Simulation summary

[GGA-PBEsol] diffusion of the Co self-interstitial along the coincidence interface of B20 CoSi(001) with N-terminated TiN(111), matched at 6:15 surface cells, rotated by 0°, TiN strained by 1.5% and -2.4% (remark: the same calculation in r2SCAN missed its lab check; an idealized interface; not relaxed in its magnetic state; the interface was relaxed in a higher electronic state): segregation energy relative to the same defect in bulk CoSi (negative = favourable) = -4.99 eV
[RPBE+D4] diffusion of the Co vacancy along the coincidence interface of B20 CoSi(001) with two sheets of graphene, surface cell ratio 4:15, relative rotation 15°, residual graphene strain 0.8% / -3% (remark: the same calculation in r2SCAN missed its lab check; an idealized interface; not relaxed in its magnetic state; its dispersion energy is unsure; the interface was relaxed in a higher electronic state): segregation energy relative to the same defect in bulk CoSi (negative = favourable) = -0.68 eV